Task: estimate the DFT (LDA) result for Zn$_{5}$S$_{4}$Te in I-4m2, no. 119.
Answer: elastic Debye temperature 325.0 K

Task: estimate the DFT-PBEsol result for Rb$_{3}$AuI$_{2}$ in I4/mmm, no. 139.
Answer: elastic Debye temperature 102.5 K

Task: estimate the DFT-r2SCAN result for Zr2PtIrSi2 in Pmn21.
Answer: elastic Debye temperature 430.6 K

Q: What does DFT-PBEsol give for MoNi2 in P6/mmm?
A: The elastic Debye temperature is 475.5 K.

Q: What does DFT-PBEsol give for MgLi$_{2}$SnSSe$_{3}$ in Cm, no. 8?
A: The elastic Debye temperature is 221.6 K.

Q: What does DFT-PBEsol give for TaAuPtPd in I-4m2, no. 119?
A: The elastic Debye temperature is 283.3 K.

Task: estimate the DFT-HSE06 result for CaSrF$_{2}$ in R-3m, no. 166.
Answer: elastic Debye temperature 262.6 K

Task: estimate the DFT-PBEsol result for PtPdCo4 in F-43m.
Answer: elastic Debye temperature 378.4 K

Q: What does DFT-PBEsol give for MgPb3Se3Te in R3m?
A: The elastic Debye temperature is 133.2 K.

Q: What does DFT-PBEsol give for Ba2ZnO2Cl2 in C2/m?
A: The elastic Debye temperature is 233.5 K.

Task: estimate the DFT-PBEsol result for SrSiN$_{2}$ in I-42d, no. 122.
Answer: elastic Debye temperature 557.7 K

Q: What does LDA+SOC give for LiIn2AsTe2 in I-4m2?
A: The elastic Debye temperature is 178.1 K.

Q: What does DFT-PBEsol give for Cs2AgBr in P4/mmm?
A: The elastic Debye temperature is 126.2 K.

Task: estimate the DFT-HSE06 result for LuZnGa$_{2}$ in P4/mmm, no. 123.
Answer: elastic Debye temperature 322.9 K

Q: What does PET-OMAD-S (machine-learned potential) give for lanthanum vanadate in I4$_{1}$/a, no. 88 (initial space group C2/c)?
A: The elastic Debye temperature is 337.0 K.

Q: What does DFT-r2SCAN give for indium phosphide in P4$_{2}$/mnm, no. 136?
A: The elastic Debye temperature is 256.2 K.
When InP (zincblende, F-43m) is measured, the Debye temperature is 321 K (300 K).